SrBi2TiO6 (R32)
functional: r2SCAN0
calculated band gap: 2.47 eV